Calculated properties

formula & case & theory & remark & Rice-Wang change in work of separation per solute atom, solute on the TaN fracture surface (negative if embrittling) [eV] \\
\hline
O incorporated interstitially at the interface of a commensurate heterostructure of tetragonal MoSi2(110) and N-terminated WC-type TaN(0001) & 1 solute per 0.71 nm², 4:9 surface unit cell match, twist angle 0.1°, TaN strain 2.8% and 2.5% & RPBE & the same calculation in r2SCAN missed its lab check; an idealized interface, with no sites tried inside the TaN; the fracture surfaces are metastable & -1.18 \\